Simulation summary

Formula  Space group  Method  K_0 [GPa]
AgAsN2  I-42d, No. 122  DFT (PBEsol)  147